Calculated properties

Within r2SCAN, Be11C4N2 (Amm2, no. 38) is found to have a formation energy of -0.51 eV/atom.

Within r²SCAN+U, rutile-type MnF2 is found to have a density of 3.89 g/cm³. Experiment gives it a density of 3.98 g/cm³ (given as specific gravity).

KCaBiI6 (C2) was studied in vdW-DF-cx, where its formation energy equals -1.05 eV/atom.

Within rev-vdW-DF2, AsF5 (P63/mmc) is found to have a computed least direct gap of 4.75 eV.

Within r2SCAN, NaAlThO4 (I4mm, no. 107) is found to have a density of 7.04 g/cm³, an energy above competing phases of 155 meV/atom and a cohesive energy of 6.39 eV/atom.

Within r2SCAN, PaMnSi3 (I4mm, no. 107) is found to have a volume of 15.9 Å³/atom.

Within r²SCAN+rVV10 fit to orders, CrTeI (I41md) (transition: Curie) is found to have a Curie-Weiss temperature by the fit to orders of 521 K, a magnon bandwidth by the fit to orders of 151 meV and a spin-wave stiffness by the fit to orders of 127 meV Å².

InTeI (P2_1/c, no. 14) was studied in rev-vdW-DF2, where its density equals 5.25 g/cm³ and its energy above competing phases equals -27 meV/atom. Experiment gives it a density of 5.07 g/cm³ (monoclinic, experimental density, not X-ray).

Within r²SCAN+rVV10, HfTc2Sb (Fm-3m, no. 225) is found to have a density of 12.39 g/cm³, a cohesive energy of 6.08 eV/atom and a states at Fermi level of 0.57 per eV per atom.

NbVMo2B4 (Amm2) was studied in r2SCAN, where its bulk modulus equals 301 GPa.

ReCl4 (C2) was studied in r²SCAN+rVV10, where its largest atomic moment equals 1.26 μB, its magnetisation equals 0.00 T and its lead of parallel spins over the best other order equals -58 meV per magnetic atom.

half-Heusler NbCoGe was studied in r2SCAN, where its density equals 8.18 g/cm³, its energy above competing phases equals -185 meV/atom and its cohesive energy equals 5.52 eV/atom.